Calculated properties

α-cristobalite SiO2(101) with 4.9 single silanols per nm², band of the O-H stretch of hydrogen-bonded OH bonded to Si (one mode per cell) at the reacting site after the step O-H* + HfCp2Cl2 → O-Hf(C5H5)2Cl* + HCl, 1.6 nm² cell by r2SCAN+rVV10 (remark: the product may have lower forms) → average bond length for the stretching mode 0.973 angstrom, Cartesian spring constant between the bonded atoms along the internuclear axis 43.5 eV/Å², H···Cl hydrogen-bond length 2.21 angstrom